CaMn2Bi2 in P-3m1, neutral Mn-on-Bi antisite, 30-atom cell / DFT-LDA (remark: doubtful: the moment doesn't fit the electron count, so bands are partly filled on this k-mesh) / net spin magnetization integrated over the cell 4.906 μ_B / highest spin magnetic moment among all atomic sites 4.506 μ_B